Compound; System; Theory; Remark; Result
C6H6 adlayer on the Mo/N-terminated β-Mo2N(001) surface; A = 1.08 nm²; r²SCAN+rVV10//rev-vdW-DF2; "not checked against measurements; at best metastable in rev-vdW-DF2; a forced packing, past saturation"; mean adsorption energy per adsorbate (negative if bound) (3.7 per nm²) -0.87 eV
PF3-covered Pt(111); A = 1.29 nm²; optB88-vdW//rev-vdW-DF2; a forced packing, past saturation; "mean adsorption energy per adsorbate (negative if bound) (6.2 per nm²) -1.16 eV; mean adsorption energy per adsorbate (negative if bound) (7.0 per nm²) -0.87 eV"
adsorbed layer of CH3 on Al-terminated Al3Ti(110); A = 1.4 nm²; optB88-vdW//rev-vdW-DF2; not checked against measurements; "mean adsorption energy per adsorbate (negative if bound) (0.7 per nm²) -1.95 eV; mean adsorption energy per adsorbate (negative if bound) (4.3 per nm²) -2.00 eV; mean adsorption energy per adsorbate (negative if bound) (5.7 per nm²) -1.95 eV"
adsorbed layer of ethylbenzene (PhEt) molecules on the (0001) face of Ru; 1.02 nm² cell, PhEt: ethylbenzene; optB88-vdW//rev-vdW-DF2; "not checked against measurements; a forced packing, past saturation"; mean adsorption energy per adsorbate (negative if bound) (3.9 per nm²) -0.60 eV
an adlayer of CO on Si-terminated NiSi2(111); 1.15 nm² cell; RPBE//rev-vdW-DF2; not checked against measurements; "mean adsorption energy per adsorbate (negative if bound) (0.9 per nm²) 0.03 eV; mean adsorption energy per adsorbate (negative if bound) (3.5 per nm²) 0.05 eV; mean adsorption energy per adsorbate (negative if bound) (5.2 per nm²) 0.04 eV"
adsorbed CO on the Si-terminated (112) surface of tetragonal WSi2; A = 1.24 nm²; rev-vdW-DF2; "not checked against measurements; the surface itself rearranges; at best metastable in rev-vdW-DF2"; "mean adsorption energy per adsorbate (negative if bound) (8.0 per nm²) -0.80 eV; mean adsorption energy per adsorbate (negative if bound) (12.1 per nm²) -0.59 eV"
NH3 adlayer on the Ni/Si-terminated NiSi(111) surface; A = 1.16 nm²; rev-vdW-DF2; "not checked against measurements; at best metastable in rev-vdW-DF2"; "mean adsorption energy per adsorbate (negative if bound) (3.5 per nm²) -0.76 eV; mean adsorption energy per adsorbate (negative if bound) (4.3 per nm²) -0.61 eV; mean adsorption energy per adsorbate (negative if bound) (5.2 per nm²) -0.47 eV"
an adlayer of NH3 on Si-terminated tetragonal MoSi2(112); 1.24 nm² cell; optB88-vdW//rev-vdW-DF2; not checked against measurements; "mean adsorption energy per adsorbate (negative if bound) (0.8 per nm²) -0.91 eV; mean adsorption energy per adsorbate (negative if bound) (3.2 per nm²) -0.61 eV; mean adsorption energy per adsorbate (negative if bound) (4.8 per nm²) -0.48 eV"
AlCl-covered Rh(111); A = 1.01 nm²; RPBE//rev-vdW-DF2; "not checked against measurements; the surface itself rearranges"; mean adsorption energy per adsorbate (negative if bound) (11.9 per nm²) -2.32 eV
adsorbed layer of AlF on Al-terminated Al3Ta(110); A = 1.4 nm²; r²SCAN+rVV10//rev-vdW-DF2; not checked against measurements; "mean adsorption energy per adsorbate (negative if bound) (0.7 per nm²) -1.65 eV; mean adsorption energy per adsorbate (negative if bound) (10.8 per nm²) -2.32 eV"
adsorbed layer of NH3 on Si-terminated CoSi2(111); A = 1.12 nm²; RPBE//rev-vdW-DF2; not checked against measurements; "mean adsorption energy per adsorbate (negative if bound) (0.9 per nm²) -0.47 eV; mean adsorption energy per adsorbate (negative if bound) (3.6 per nm²) -0.11 eV"
adsorbed layer of NO on Si-terminated TaSi2(10-12); A = 1.53 nm²; r²SCAN+rVV10//rev-vdW-DF2; "not checked against measurements; the surface itself rearranges; may be too high, as it was run without spin"; "mean adsorption energy per adsorbate (negative if bound) (0.7 per nm²) -2.91 eV; mean adsorption energy per adsorbate (negative if bound) (2.6 per nm²) -2.77 eV; mean adsorption energy per adsorbate (negative if bound) (3.9 per nm²) -2.66 eV; mean adsorption energy per adsorbate (negative if bound) (7.9 per nm²) -2.44 eV"